Ag7TaO6 (R3, no. 146) by r2SCAN+D3(BJ) → mean electron effective mass 0.48 m_e
Mo2RuNi (Pmmm, no. 47) by DFT (r2SCAN) → density of states within about 0.2 eV of the Fermi level 0.881 states/eV per atom, mean Fermi velocity 3.695 10⁵ m/s, Drude plasma energy (mean over directions) 6.101 eV, resistivity times mean free path, ρλ (mean over directions) 7.570 10⁻¹⁶ Ω m², energy relative to the P4/mmm structure 53.39 meV/atom